r2SCAN+rVV10 run on HoErTaB6 in P-6m2, No. 187 finished: elastic shear modulus = 200 GPa, Young's modulus = 460 GPa